| Formula | Symmetry | System | Method | Remark | Result |
|---|---|---|---|---|---|
| alpha-aluminum(III) oxide | R-3c | Hᵢ-Si_Al pair, spin state with total moment 0 μB for defect charge +2 and 1 μB for defect charge +1 | r2SCAN | it has rearranged away from the named sites; one charge is never the lowest (negative U); the pair isn't bound at some charges; such energies were too low in their lab check | vertical excitation energy from the defect level to the CBM, initial charge state +1 6.31 eV; vertical photoluminescence energy for hole capture at charge +1 0.84 eV |
| reaction AlH(CH₃)₂* → Al(CH₃)₂* + H* on Al-terminated Al₃Ta(110) precovered with 8.6 CH₃ per nm² | - | supercell area of 1.4 nm² | r2SCAN+rVV10//rev-vdW-DF2 | the same calculation in rev-vdW-DF2 missed its lab check on clean surfaces' barriers; the layer has a lower arrangement that the search missed; the layer rearranges into a higher form than its reference, and a lower one may exist; it binds differently on the clean surface | ΔΔE_TS (covered − clean, each vs. gas phase) 2.14 eV |
| GaN:As (wurtzite, 4.17% of anion sites substituted) | - | σ = 0, Ga₄₈N₄₆As₂ supercell | r2SCAN+rVV10 | - | mean Z* of Ga normal to the c axis 2.64 e; average cc component of the Born effective charge tensor of Ga 2.81 e; mean Z* of N normal to the c axis -2.70 e; average cc component of the Born effective charge tensor of N -2.83 e; mean Z* of As normal to the c axis -1.42 e; average cc component of the Born effective charge tensor of As -2.16 e |
| amorphous Al₃O₃N with one added Ti atom | - | charge state +2, E_F at midgap, averaged over the lowest-energy site of each cell | r2SCAN | not checked against measurements; a learned potential made the glass | incorporation energy with respect to bulk Ti 0.00 eV; formation energy with μ_Ti set to the energy of an isolated Ti atom -4.65 eV |
| planar-constrained hexagonal h-ZnO doped with Ce on 4.17% of cation sites and charge-balanced by 4.17% cation vacancies | - | fully relaxed, single Zn₄₄Ce₂O₄₈ SQS | r2SCAN+rVV10 | not checked against measurements | unit-cell edge length a 3.425 Å; cell length c 4.448 Å |
| a-InGaO (In:Ga = 3:1) | - | O atom (of a hydroxyl; neighbours In at 2.16 Å (which has 5 O), In at 2.36 Å (7 O), In at 2.47 Å (6 O); H at 0.979 Å; 0.98 Å from the defect) at interstitial H (charge +1; as a hydroxyl; nearest metals In at 2.7 Å, In at 2.7 Å, In at 2.8 Å, In at 2.9 Å and In at 3.0 Å), 1 eV broadening, energies calibrated against the measured ZnO peak | LAK with a full core hole on r2SCAN geometries | not checked against measurements; a learned potential made the glass; includes a lasting rearrangement of the glass | O K-edge absorption cross section at the 1st of 3 peaks 1.07 Mb; O K-edge XANES peak height (absolute cross section, 2nd of 3 peaks) 1.37 Mb; O K-edge absorption cross section at the 3rd of 3 peaks 0.38 Mb |
| reaction MoHCp2* → MoH(Cp)* + (Cp)* on Si-terminated Mo5Si3(110) | - | - | harmonic transition-state theory on optB88-vdW//rev-vdW-DF2 | the same calculation in rev-vdW-DF2 missed its lab check on barriers; the barrier may be far too high, as the path may not begin at the reactant's lowest pose | log10 of the forward rate constant in s⁻¹ at 200 °C 8.2; log10 of the forward rate constant in s⁻¹ at 300 °C 9.0; log10 of the forward rate constant in s⁻¹ at 400 °C 9.6; log10(k_rev/s⁻¹) at 300 °C, per site at unit coverages 0.1 |
| bare (111)-oriented Cu | - | band of the skeletal bend at C bonded to Mo and O (mixed with the skeletal bend at Mo bonded to five C and four Cu; the highest in wavenumber of 3 such; 3 modes per cell) at the reacting site after the step Mo(CO)6 → Mo(CO)5* + CO*, 0.9 nm² surface cell | rev-vdW-DF2 | such values missed their lab check in r2SCAN+rVV10; the product may have lower forms | intensity-weighted band centre (harmonic) 571 cm^-1 |
| AlSb | F-43m | interstitial Au | HSE06 | a lower state may be missing; a further charge may be stable; this method missed its lab check | maximum stable charge state, q_max 1 e; lowest stable net charge -1 e |
| the reaction Zn(C2H5)2* → Zn(C2H5)* + C2H5* on Ni(111) | - | - | RPBE//rev-vdW-DF2 | it probably has a faster way to split; no saddle, as the path falls straight to the products; the reactant is unbound in this method, so this means little | E_max(proposed path) − E(adsorbed reactant) 0.15 eV |
| Ir(CH₂CHCH₂)(CO)₃* dissociation to Ir(CH₂CCH₂)(CO)₃* + H* on NH/Ir(111) with 5.6 NH species/nm² | - | supercell area of 1.61 nm² | rev-vdW-DF2 | the layer has a lower arrangement that the search missed; the layer rearranges into a higher form than its reference, and a lower one may exist; the search may have missed a lower arrangement of the layer | TS C···H distance (bond cleavage) 1.49 Å; magnitude of the imaginary frequency at the transition state in the rigid-slab approximation 599 cm^-1; Q_ads^TS (Bader, net) -0.70 e; zero-point energy correction to the forward activation energy -0.15 eV |
| gas-phase dissociative ionization e⁻ + YCp2(SiH3) → YCp(SiH3)⁺ + Cp + 2 e⁻ | - | - | PBE0-D3(BJ)//ωB97X-D3(BJ) | not checked against measurements | thermodynamic threshold energy at 0 K 10.10 eV |
| AlSc | Pm-3m | point defect Heᵢ, ground-state configuration, He adjacent to 2 Sc | r2SCAN | rough, from a coarse k-mesh | V_rel 9.2 Å^3 |
| zinc-blende Si₀.₅Ge₀.₅ | - | point defect Mnᵢ, an ordered alloy, charge 0, spin 3/2, about C3v symmetry, nucleus: Si with 4 Ge at 2.40 Å, 4.59 Å from the atom with the most spin, mean of 6 alike | HSE06 | the ground state is unsure; the isotropic part lacks core polarization | Si-29 contact hyperfine constant 3.61 MHz; silicon-29 dipolar hyperfine coupling constant (A∥ − A_iso)/2 -0.28 MHz |
| surface reaction AlHI* → AlI* + H* on aluminum-terminated D023-ZrAl₃(110) | - | - | optB88-vdW//rev-vdW-DF2 | the same calculation in rev-vdW-DF2 missed its lab check | forward barrier E_a,fwd, referenced to the adsorbed reactant 0.29 eV |
| α-quartz silicon(IV) oxide | - | V_O-V_O pair, total magnetic moment 1 μB for q = +1 and 0 μB for q = 0, metastable configuration at q = 0 | r2SCAN | one charge is never the lowest (negative U); such barriers missed their lab check, and real ones can be far lower | classical thermal barrier for electron capture from the 1D configuration-coordinate model, starting charge state +1 0.26 eV; electron capture barrier from Marcus theory (initial charge state +1) 0.19 eV; E_b,p (classical, CC diagram, q = 0 before capture) 2.47 eV; ΔE_b for h⁺ capture (Marcus), initial charge state 0 1.90 eV |
| hydroxylated monoclinic HfO2(-111), with 2.3 terminal OH and 2.3 bridging OH per nm² | - | reaction O-H* + Cu(hfac)(vtms) → O-Cu(vtms)* + Hhfac (first ligand exchange; vtms = vinyltrimethylsilane), 1.31 nm² cell | transition-state theory on HSE06-D3(BJ)//r2SCAN+rVV10 | r2SCAN+rVV10 missed its lab check on barriers; a higher saddle may lie on the way; a lower path may exist; other bonds change too; the products lie above the transition state | log10 of the rate coefficient in s⁻¹ for crossing the barrier out of the adsorbed state at 100 °C -13.1; log10 of the rate coefficient in s⁻¹ for crossing the barrier out of the adsorbed state at 200 °C -7.5; log10 of the rate coefficient in s⁻¹ for crossing the barrier out of the adsorbed state at 300 °C -3.8; log10 of the rate coefficient in s⁻¹ for crossing the barrier out of the adsorbed state at 400 °C -1.2 |
| planar-constrained hexagonal h-AlN with 33.3% of the cations replaced by Y | - | epitaxial constraint: wurtzite-phase (0001), biaxial strain -1%, single quasirandom configuration, Al₃₂Y₁₆N₄₈ | HSE06 on r2SCAN+rVV10 geometries | not checked against measurements | highest occupied level with respect to that of the wurtzite film, using the anions for alignment 0.61 eV; anion-aligned CBM shift from the wurtzite film -0.36 eV |
| gallium mononitride | - | Mn_Ga-Ca_Ga pair, charge -1, spin 2, about Cs symmetry, nucleus: Ga with 4 N at 1.91 to 1.97 Å, 3.22 Å from the atom with the most spin, mean of 2 alike | HSE06 | the isotropic part lacks core polarization | gallium-69 hyperfine parameter along the principal axis of weakest coupling 22.8 MHz; ⁶⁹Ga A-tensor eigenvalue of intermediate magnitude 23.3 MHz; principal value of A(⁶⁹Ga) with the greatest magnitude 27.8 MHz |
| Hf(NEtMe)4 adsorbed on hydroxylated bixbyite In2O3(111), with 3.4 bridging OH per nm² | - | non-dissociative adsorption, θ = 0.56 nm⁻² | r2SCAN+rVV10 | at best metastable, as a reacted form is lower in r2SCAN+rVV10; a bond of the surface opens | deformation energy of the surface 0.89 eV; distortion energy of the adsorbate, E_dist,ads 1.59 eV; adsorbate-surface interaction energy relative to the deformed fragments -4.37 eV; ΔE_c,nl on adsorption (nonlocal dispersion term) -1.02 eV |
| a-InZnO (In:Zn = 1:1) | - | 12 O atoms (those within 4 Å of the defect) at interstitial H (charge -1; as H on metal; nearest metals Zn at 1.7 Å, In at 1.9 Å, Zn at 2.9 Å, Zn at 3.3 Å and Zn at 3.4 Å) | r2SCAN | not checked against measurements; a learned potential made the glass; usually not the lowest form at this charge; includes a lasting rearrangement of the glass; without the cell's charged background, about 0.2 eV higher per unit of positive charge | average initial-state O 1s BE shift vs. the same atoms in the defect-free cell 0.11 eV |
| amorphous In-Ga-Zn oxide (In:Ga:Zn = 1:4:1) | - | O atom (of a hydroxyl; neighbours Ga at 2.06 Å (which has 5 O), In at 2.12 Å (5 O); H at 0.993 Å; 0.99 Å from the defect) at interstitial H (charge -1; as a hydroxyl; nearest metals Ga at 2.4 Å, In at 2.4 Å, Ga at 2.5 Å, Zn at 2.6 Å and Ga at 2.7 Å) | LAK on r2SCAN geometries | such values missed their lab check; a learned potential made the glass; metals trap two of the electrons, and in HSE06 such forms are almost never as stable as charge +1 | ¹⁷O quadrupolar coupling constant C_Q -5.41 MHz; quadrupole asymmetry parameter η 0.71 |
| 3C-SiC | F-43m | interstitial Co, in the lowest form on its migration path | HSE06 | not checked against measurements | one third of the trace of the isotropic elastic dipole tensor, Tr(P)/3, in the +1 charge state with the Fermi energy at the valence-band edge (positive if the defect expands the lattice) 14.3 eV |
| interstitial hydrogen near the interface between amorphous HfO₂ and monolayer WSe₂ | - | ML WSe₂, d = 0.4 Å from interface 2, coordinated by 1 O for q = +1 and by 1 Hf for q = -1 | HISS | one site in one model; a metastable level in HSE06; the same calculation in HSE06 missed its lab check | defect level (0/-1) above the valence band edge of monolayer WSe₂ 0.82 eV |